At the rev-vdW-DF2 level, an ordered monolayer of the aminosilane C12H29NSi (O-H* + R-SiMe2(NMe2) → O-SiMe2R* + HNMe2, R = octyl) on hydroxylated rutile SnO2(110), with 4.7 terminal OH and 4.7 bridging OH per nm² (2.33 × 10¹⁴ molecules/cm², 1 per cell) (remark: this kind of calculation missed its lab check; sensitive to the slab's thickness) shows a SAM thickness (uncoated surface's top atom to molecules' top atom, H atoms excluded) of 7.1 angstrom.
According to rev-vdW-DF2, an ordered monolayer of the thiol C11H25NS (R-SH → RS* + H*, R = 11-aminoundecyl, H* on a surface anion) on bare (101) surface of anatase TiO$_2$ (2.58 × 10¹⁴ molecules/cm², 1 per cell) (remark: this kind of calculation missed its lab check; protons moved, so the layer isn't quite the equation's product) has a SAM thickness (uncoated surface's top atom to molecules' top atom, H atoms excluded) of 8.5 angstrom.